inverse spinel dicobalt titanate (space group Imma) was studied in r2SCAN+U, where its effective valence band density of states (300 K) equals 1.5e+19 per cm³, its energy offset ΔE to the next same-spin valence band equals 0.58 eV and its energy offset to the valence-band maximum of the other spin channel equals 0.40 eV.
Within DFT-r2SCAN, monoclinic K2SrHgF8 (space group P2/m) is found to have an effective valence band density of states (300 K) of 5.6e+20 per cm³, an energy offset ΔE to the next same-spin valence band of 0.08 eV and an energy offset to the valence-band maximum of the other spin channel of 0.04 eV.